Computed values

ZnO(10-10) covered by SrMoO₄(101), coincidence cell 2 / r2SCAN+rVV10 with HSE06 band edges / valence band step from the substrate to the film: -1.01 eV / conduction band step from the substrate to the film: 1.65 eV